Relaxed structures from a DFT study of In on Cd's site at the Cd core of the 30° Shockley partial in CdTe (F-43m)

They can include metastable forms and reference structures, such as a clean host or a free molecule. Learned potentials proposed many of the starting structures, and made any amorphous part.

The defect in the dipole's cell (Cd287InTe288, net moment 1 μB), relaxed in r2SCAN:
576
Lattice="24.8616 -22.7179 1.0841 23.4425 22.7179 -1.3517 0 0 18.5481" pbc="T T T"
Cd 33.178 11.854 -0.66
Te 30.517 10.877 -0.553
Cd 17.088 11.772 -0.56
Te 27.886 7.084 -0.472
Cd 22.487 8.003 -0.464
Cd 30.549 8.047 -0.547
Te 22.476 10.847 -0.491
Cd 25.153 11.801 -0.491
Te 17.124 14.628 -0.548
Te 25.171 14.642 -0.453
Cd 19.814 15.565 -0.459
Cd 27.848 15.606 -0.495
Te 19.886 18.412 -0.354
Te 27.897 18.443 -0.399
Cd 22.575 19.38 -0.344
Te 36.643 -4.158 0.146
Cd 31.092 -3.335 0.075
Te 17.766 -8.04 0.349
Cd 36.606 -7.033 0.295
Cd 15.031 -3.274 0.338
In 37.248 0.757 0.413
Cd 12.41 -7.103 0.616
Cd 39.368 -3.344 0.629
Te 9.732 -8.044 0.746
Te 12.391 -4.298 0.698
Cd 7.131 -3.294 0.873
Te 47.617 -0.494 0.897
Te 7.246 -0.456 1.024
Cd 44.96 0.469 0.967
Te 39.736 -0.536 1.142
Cd 4.603 0.512 1.113
Te 4.878 3.341 1.343
Cd 39.923 4.338 1.327
Cd 7.592 4.269 1.358
Te 7.658 7.117 1.445
Te 39.928 7.152 1.419
Cd 10.371 8.003 1.545
Te 13.123 3.193 1.621
Te 37.272 3.404 1.642
Cd 34.533 8.124 1.632
Cd 13.068 11.817 1.623
Te 15.762 7.055 1.72
Te 34.528 10.938 1.654
Cd 15.777 4.197 1.768
Cd 31.971 4.261 1.786
Te 31.899 7.095 1.764
Cd 18.445 7.99 1.806
Cd 26.527 8.027 1.842
Te 18.443 10.843 1.767
Te 26.501 10.865 1.826
Cd 21.126 11.783 1.825
Cd 29.173 11.824 1.77
Te 29.178 14.658 1.816
Te 21.256 3.303 1.914
Te 29.319 3.299 1.931
Cd 23.928 4.241 1.943
Te 23.854 7.08 1.86
Te 21.156 14.63 1.859
Cd 23.838 15.587 1.87
Cd 26.583 19.405 1.93
Te 35.04 -0.392 2.049
Cd 13.64 0.346 2.035
Te 23.902 18.429 1.968
Cd 21.484 0.475 2.135
Cd 29.5 0.472 2.128
Te 18.834 -0.486 2.192
Te 26.849 -0.489 2.157
Cd 27.049 -3.322 2.348
Te 24.375 -4.255 2.364
Te 32.525 -4.226 2.397
Cd 19.004 -3.31 2.431
Cd 35.2 -3.234 2.398
Te 21.716 -19.416 2.544
Cd 24.395 -18.443 2.465
Te 24.476 -15.605 2.543
Cd 27.16 -14.649 2.51
Te 27.185 -11.806 2.523
Cd 29.871 -10.865 2.533
Te 21.781 -8.031 2.538
Te 29.867 -8.016 2.478
Cd 24.454 -7.09 2.475
Cd 32.556 -7.084 2.524
Cd 19.164 -14.634 2.638
Te 35.247 -11.851 2.609
Cd 21.819 -10.863 2.573
Te 37.944 -8.031 2.628
Te 16.366 -4.293 2.621
Te 19.145 -11.809 2.676
Cd 16.419 -7.11 2.675
Cd 13.772 -10.87 2.857
Te 13.754 -8.053 2.916
Cd 40.648 -7.157 2.86
Te 40.711 -4.303 2.955
Cd 11.113 -3.289 3.043
Cd 8.407 -7.089 3.073
Cd 43.412 -3.357 3.052
Te 8.437 -4.264 3.173
Te 11.184 -0.474 3.267
Te 43.656 -0.516 3.298
Cd 8.571 0.553 3.329
Te 3.3 -0.471 3.436
Cd 41.053 0.543 3.428
Cd 0.643 0.486 3.491
Te 8.953 3.356 3.682
Te 41.196 3.353 3.662
Cd 38.59 8.095 3.745
Cd 11.717 4.212 3.86
Cd 35.878 4.375 3.93
Te 11.701 7.069 3.888
Te 35.907 7.184 3.924
Cd 14.399 7.981 4.033
Te 14.406 10.849 3.958
Cd 33.176 11.863 3.979
Te 17.209 3.295 4.123
Te 33.285 3.324 4.146
Te 19.814 7.08 4.139
Cd 30.546 8.044 4.08
Te 22.478 10.856 4.148
Te 30.517 10.876 4.081
Cd 17.094 11.772 4.086
Cd 25.155 11.807 4.146
Te 17.129 14.627 4.101
Cd 27.85 15.612 4.142
Cd 19.882 4.237 4.222
Cd 27.959 4.255 4.235
Te 27.881 7.088 4.162
Cd 22.494 8.014 4.175
Te 25.173 14.647 4.186
Cd 19.818 15.564 4.181
Te 27.902 18.449 4.238
Cd 33.539 0.51 4.318
Te 25.297 3.301 4.27
Te 19.887 18.412 4.284
Cd 22.578 19.375 4.297
Te 30.902 -0.492 4.432
Te 14.911 -0.506 4.523
Te 22.838 -0.48 4.466
Cd 17.535 0.491 4.524
Cd 25.495 0.471 4.457
Te 28.432 -4.249 4.674
Cd 23.018 -3.31 4.675
Cd 31.117 -3.328 4.697
Te 25.718 -19.397 4.779
Cd 28.409 -18.435 4.753
Te 28.496 -15.592 4.826
Cd 25.838 -10.864 4.84
Te 25.815 -8.025 4.794
Cd 28.495 -7.092 4.787
Te 20.359 -4.26 4.75
Te 36.62 -4.171 4.776
Cd 20.438 -18.432 4.878
Cd 31.193 -14.658 4.853
Cd 23.155 -14.644 4.866
Te 23.16 -11.809 4.889
Te 31.22 -11.807 4.855
Cd 33.918 -10.892 4.927
Te 33.922 -8.026 4.854
Cd 20.431 -7.09 4.858
Cd 36.602 -7.049 4.925
Cd 15.028 -3.298 4.937
Te 20.478 -15.6 4.952
Cd 17.8 -10.871 5.002
Te 17.768 -8.049 4.989
Te 15.123 -11.804 5.162
Cd 12.418 -7.109 5.25
Te 12.399 -4.296 5.341
Cd 39.328 -3.383 5.261
Te 9.734 -8.036 5.383
Cd 7.138 -3.29 5.503
Te 47.626 -0.5 5.542
Cd 44.98 0.471 5.623
Te 7.288 -0.452 5.663
Te 39.633 -0.52 5.678
Cd 12.476 0.351 5.746
Cd 4.636 0.507 5.763
Te 4.89 3.339 5.982
Cd 7.608 4.263 6.012
Cd 39.958 4.377 5.998
Te 7.664 7.113 6.093
Te 39.928 7.182 6.066
Cd 37.244 0.757 6.158
Te 13.029 3.186 6.174
Cd 10.382 7.983 6.231
Cd 34.546 8.108 6.246
Te 37.256 3.511 6.263
Te 34.532 10.925 6.281
Cd 13.064 11.822 6.262
Cd 15.743 4.098 6.414
Te 15.736 6.987 6.359
Te 31.898 7.112 6.4
Cd 18.41 7.961 6.45
Te 18.434 10.821 6.41
Cd 29.173 11.823 6.403
Cd 31.936 4.286 6.455
Te 23.856 7.082 6.497
Cd 26.528 8.03 6.479
Te 26.501 10.866 6.462
Cd 21.116 11.771 6.467
Te 21.153 14.621 6.5
Te 29.176 14.656 6.451
Cd 23.834 15.58 6.511
Te 21.262 3.303 6.555
Te 29.302 3.295 6.563
Cd 23.931 4.244 6.577
Te 23.9 18.423 6.61
Cd 26.582 19.399 6.569
Te 34.854 -0.498 6.708
Cd 29.525 0.467 6.729
Te 18.857 -0.486 6.844
Te 26.864 -0.485 6.776
Cd 21.5 0.476 6.777
Te 24.382 -4.251 6.999
Te 32.501 -4.248 7.04
Cd 27.056 -3.317 6.982
Cd 24.404 -18.44 7.108
Cd 27.159 -14.648 7.145
Te 29.856 -8.024 7.114
Cd 24.458 -7.087 7.11
Cd 35.2 -3.352 7.074
Cd 18.99 -3.317 7.057
Te 21.726 -19.415 7.192
Te 24.476 -15.603 7.18
Te 27.181 -11.807 7.159
Cd 21.824 -10.856 7.211
Cd 29.867 -10.871 7.168
Te 21.784 -8.025 7.177
Cd 32.545 -7.105 7.16
Cd 19.174 -14.623 7.28
Te 35.249 -11.863 7.258
Te 19.149 -11.801 7.316
Te 37.942 -8.028 7.265
Cd 16.418 -7.094 7.306
Te 16.35 -4.281 7.256
Cd 13.772 -10.868 7.49
Cd 40.643 -7.142 7.497
Te 13.754 -8.052 7.555
Te 40.699 -4.281 7.59
Cd 8.404 -7.09 7.713
Cd 43.411 -3.358 7.686
Cd 11.091 -3.266 7.664
Te 8.427 -4.267 7.811
Te 43.61 -0.512 7.921
Cd 8.65 0.462 7.998
Cd 40.988 0.509 8.007
Te 3.293 -0.476 8.066
Te 11.267 -0.513 8.075
Cd 0.638 0.485 8.137
Te 8.945 3.298 8.331
Te 41.184 3.323 8.308
Cd 38.586 8.108 8.399
Cd 11.716 4.06 8.525
Te 11.713 6.966 8.542
Cd 35.856 4.406 8.589
Te 35.898 7.207 8.568
Te 14.401 10.837 8.588
Cd 33.179 11.853 8.607
Cd 14.382 7.967 8.656
Cd 30.54 8.055 8.72
Te 30.515 10.883 8.718
Cd 17.086 11.777 8.719
Te 17.119 14.635 8.738
Te 17.186 3.249 8.768
Te 33.274 3.325 8.786
Te 19.809 7.059 8.771
Te 27.88 7.088 8.797
Cd 22.488 8.001 8.812
Te 22.477 10.845 8.784
Cd 25.155 11.799 8.785
Te 25.174 14.639 8.823
Cd 19.812 15.567 8.816
Cd 27.85 15.604 8.78
Te 25.29 3.298 8.906
Cd 19.853 4.211 8.854
Cd 27.947 4.255 8.873
Te 19.878 18.416 8.921
Te 27.9 18.441 8.876
Cd 22.571 19.38 8.933
Te 14.813 -0.569 8.993
Cd 33.471 0.513 9.007
Te 22.843 -0.483 9.105
Te 30.852 -0.504 9.074
Cd 17.421 0.407 9.141
Cd 25.498 0.469 9.077
Te 28.422 -4.258 9.313
Cd 23.014 -3.314 9.309
Cd 31.106 -3.339 9.347
Te 25.72 -19.398 9.422
Cd 28.411 -18.436 9.386
Te 25.809 -8.031 9.432
Cd 28.49 -7.101 9.428
Te 20.352 -4.255 9.383
Te 36.623 -4.19 9.445
Cd 20.427 -18.44 9.519
Te 28.49 -15.593 9.462
Cd 23.15 -14.651 9.505
Cd 31.182 -14.654 9.486
Te 23.156 -11.815 9.526
Te 31.215 -11.804 9.491
Cd 25.835 -10.87 9.479
Te 33.916 -8.02 9.493
Cd 20.428 -7.083 9.496
Te 20.471 -15.608 9.592
Cd 17.799 -10.863 9.64
Cd 33.91 -10.881 9.558
Te 17.764 -8.04 9.622
Cd 36.604 -7.068 9.574
Cd 15.029 -3.277 9.612
Te 15.121 -11.794 9.801
Cd 12.411 -7.107 9.889
Cd 39.331 -3.367 9.913
Te 9.732 -8.046 10.017
Te 12.39 -4.301 9.973
Cd 7.133 -3.294 10.148
Te 47.593 -0.493 10.176
Te 7.253 -0.457 10.299
Te 39.601 -0.504 10.311
Cd 44.934 0.467 10.26
Cd 4.611 0.511 10.39
Te 4.881 3.34 10.619
Cd 7.595 4.267 10.633
Cd 39.945 4.362 10.647
Te 7.658 7.115 10.719
Te 39.922 7.171 10.707
Cd 10.372 8.001 10.819
Cd 37.214 0.759 10.874
Te 13.124 3.193 10.896
Te 37.237 3.515 10.901
Cd 34.534 8.123 10.895
Te 34.528 10.937 10.92
Cd 13.07 11.809 10.899
Cd 15.779 4.198 11.044
Te 15.762 7.056 10.994
Te 31.89 7.118 11.036
Te 18.444 10.843 11.042
Cd 29.175 11.821 11.047
Cd 31.919 4.295 11.099
Te 23.856 7.076 11.135
Cd 18.445 7.99 11.082
Cd 26.528 8.023 11.12
Te 26.503 10.861 11.101
Cd 21.127 11.782 11.1
Te 21.158 14.629 11.131
Te 29.18 14.655 11.091
Cd 23.839 15.585 11.145
Te 21.258 3.301 11.189
Te 29.287 3.296 11.197
Cd 23.93 4.237 11.22
Te 23.904 18.427 11.24
Cd 26.585 19.403 11.203
Te 34.823 -0.513 11.341
Cd 13.643 0.347 11.319
Te 26.824 -0.497 11.411
Cd 21.484 0.473 11.406
Cd 29.47 0.467 11.364
Te 18.832 -0.487 11.464
Te 24.37 -4.259 11.634
Cd 27.044 -3.327 11.62
Cd 24.396 -18.445 11.746
Cd 24.451 -7.094 11.747
Te 32.489 -4.257 11.687
Cd 35.187 -3.365 11.739
Cd 19.003 -3.311 11.704
Te 21.714 -19.419 11.832
Te 24.471 -15.607 11.819
Cd 27.156 -14.655 11.785
Te 27.178 -11.813 11.798
Cd 21.818 -10.862 11.847
Cd 29.864 -10.879 11.809
Te 21.778 -8.032 11.811
Te 29.851 -8.031 11.754
Cd 32.54 -7.114 11.808
Cd 19.165 -14.627 11.919
Te 35.247 -11.854 11.882
Te 37.945 -8.04 11.909
Cd 16.419 -7.11 11.95
Te 16.365 -4.293 11.895
Te 19.142 -11.804 11.952
Cd 13.772 -10.871 12.135
Cd 40.638 -7.129 12.139
Te 13.753 -8.054 12.191
Te 40.683 -4.269 12.245
Cd 8.408 -7.092 12.346
Cd 43.397 -3.355 12.324
Cd 11.114 -3.29 12.318
Te 8.439 -4.266 12.447
Te 11.187 -0.476 12.546
Te 43.563 -0.508 12.56
Cd 8.575 0.552 12.606
Te 3.297 -0.472 12.707
Cd 40.926 0.501 12.701
Cd 0.641 0.483 12.761
Te 41.166 3.32 12.959
Te 8.955 3.356 12.957
Cd 38.584 8.094 13.048
Cd 11.719 4.212 13.135
Cd 35.84 4.408 13.237
Te 11.702 7.068 13.163
Te 35.89 7.212 13.203
Te 14.406 10.848 13.235
Cd 14.4 7.98 13.309
Cd 33.178 11.86 13.251
Te 17.211 3.295 13.398
Te 33.252 3.334 13.416
Te 19.816 7.077 13.413
Te 27.884 7.082 13.439
Cd 30.547 8.044 13.372
Te 22.48 10.854 13.421
Te 30.519 10.875 13.36
Cd 17.092 11.779 13.357
Cd 25.158 11.804 13.422
Te 17.126 14.635 13.368
Cd 27.851 15.61 13.416
Te 25.299 3.297 13.549
Cd 19.885 4.235 13.498
Cd 27.962 4.248 13.528
Cd 22.497 8.012 13.451
Te 25.175 14.645 13.459
Cd 19.818 15.566 13.451
Te 19.886 18.413 13.546
Te 27.902 18.447 13.512
Cd 33.401 0.522 13.597
Cd 22.576 19.378 13.565
Te 22.837 -0.482 13.738
Te 30.791 -0.513 13.694
Cd 25.496 0.467 13.729
Te 14.914 -0.505 13.804
Cd 17.54 0.49 13.8
Te 28.407 -4.266 13.95
Cd 23.016 -3.313 13.948
Cd 28.41 -18.438 14.028
Te 20.356 -4.262 14.023
Cd 31.09 -3.338 13.99
Te 25.719 -19.401 14.057
Te 28.494 -15.596 14.101
Cd 23.141 -14.655 14.142
Cd 31.191 -14.665 14.127
Te 31.217 -11.815 14.13
Cd 25.829 -10.876 14.115
Te 25.801 -8.037 14.069
Te 33.919 -8.039 14.132
Cd 20.429 -7.091 14.133
Cd 28.48 -7.106 14.065
Te 36.633 -4.195 14.085
Cd 20.405 -18.445 14.157
Te 20.464 -15.612 14.229
Te 23.15 -11.819 14.163
Cd 33.916 -10.902 14.202
Cd 36.602 -7.066 14.211
Cd 15.028 -3.297 14.212
Cd 17.798 -10.872 14.281
Te 17.766 -8.049 14.264
Te 15.121 -11.803 14.442
Cd 12.418 -7.109 14.525
Te 12.4 -4.296 14.617
Cd 39.329 -3.278 14.562
Te 9.735 -8.038 14.656
Cd 7.138 -3.292 14.777
Te 47.605 -0.496 14.799
Te 7.286 -0.454 14.934
Cd 44.951 0.469 14.86
Te 39.465 -0.444 14.976
Cd 12.477 0.348 15.029
Cd 4.635 0.506 15.033
Te 4.891 3.337 15.256
Cd 7.609 4.263 15.287
Cd 39.884 4.329 15.303
Te 39.921 7.149 15.349
Te 13.029 3.185 15.449
Te 7.664 7.112 15.368
Te 37.197 3.491 15.518
Cd 10.382 7.982 15.506
Cd 34.535 8.116 15.538
Cd 13.064 11.82 15.54
Te 15.736 6.986 15.634
Te 34.529 10.934 15.559
Cd 15.744 4.097 15.688
Te 31.899 7.094 15.683
Cd 18.41 7.961 15.721
Te 18.434 10.82 15.678
Te 26.503 10.862 15.737
Cd 21.116 11.772 15.738
Cd 29.175 11.822 15.682
Te 29.177 14.654 15.727
Te 21.267 3.302 15.831
Cd 31.97 4.262 15.789
Te 23.86 7.079 15.773
Cd 26.533 8.025 15.758
Te 21.152 14.622 15.769
Cd 23.833 15.582 15.782
Cd 26.581 19.4 15.84
Te 34.674 -0.553 15.897
Te 29.317 3.294 15.851
Cd 23.937 4.241 15.859
Te 23.899 18.425 15.878
Cd 29.501 0.465 16.03
Te 18.864 -0.485 16.12
Te 26.843 -0.491 16.06
Cd 21.509 0.474 16.055
Cd 37.142 0.745 16.169
Te 24.371 -4.258 16.274
Te 32.466 -4.283 16.32
Cd 18.991 -3.316 16.332
Cd 27.044 -3.323 16.26
Cd 35.151 -3.344 16.34
Cd 24.389 -18.446 16.379
Cd 27.151 -14.658 16.419
Te 27.172 -11.817 16.434
Cd 29.858 -10.887 16.442
Te 29.84 -8.043 16.389
Cd 24.451 -7.093 16.386
Cd 32.528 -7.13 16.436
Te 21.711 -19.42 16.461
Te 24.468 -15.61 16.453
Te 35.249 -11.865 16.534
Cd 21.817 -10.864 16.487
Te 21.778 -8.033 16.452
Te 37.946 -8.031 16.549
Te 16.352 -4.28 16.53
Cd 19.156 -14.636 16.559
Te 19.143 -11.812 16.591
Cd 16.418 -7.093 16.581
Cd 13.771 -10.865 16.77
Te 13.754 -8.048 16.83
Cd 40.644 -7.131 16.765
Te 40.711 -4.275 16.85
Cd 11.089 -3.263 16.938
Cd 8.405 -7.092 16.987
Cd 43.423 -3.359 16.957
Te 8.427 -4.269 17.085
Te 43.643 -0.521 17.18
Te 3.288 -0.474 17.332
Cd 40.98 0.382 17.281
Cd 8.646 0.46 17.27
Te 11.261 -0.511 17.354
Cd 0.631 0.485 17.392
Te 41.168 3.245 17.569
Te 8.943 3.297 17.606
Cd 38.583 8.108 17.67
Cd 11.714 4.059 17.799
Te 11.713 6.965 17.817
Cd 35.947 4.431 17.9
Te 35.893 7.231 17.854
Cd 14.381 7.966 17.931
Te 14.401 10.835 17.866
Te 17.187 3.248 18.042
Te 19.809 7.061 18.044
Te 33.353 3.275 18.066
Cd 19.853 4.212 18.126
Te 25.3 3.298 18.187
Cd 27.96 4.249 18.159
Te 14.818 -0.568 18.262
Cd 33.482 0.417 18.301
Te 22.849 -0.481 18.387
Te 30.828 -0.507 18.371
Cd 17.425 0.405 18.417
Cd 25.506 0.469 18.372
Te 28.411 -4.266 18.588
Cd 23.015 -3.313 18.587
Te 25.717 -19.399 18.689
Cd 28.408 -18.436 18.657
Te 28.49 -15.593 18.735
Te 25.804 -8.037 18.707
Cd 28.485 -7.106 18.704
Te 20.352 -4.254 18.659
Cd 20.382 -18.463 18.786
Cd 23.14 -14.662 18.779
Cd 31.182 -14.652 18.761
Te 23.151 -11.824 18.801
Te 31.218 -11.802 18.766
Cd 25.829 -10.876 18.754
Cd 33.914 -10.875 18.834
Te 33.925 -8.015 18.765
Cd 20.429 -7.083 18.772
Te 20.465 -15.627 18.863
Cd 17.802 -10.862 18.915
Te 15.125 -11.792 19.076
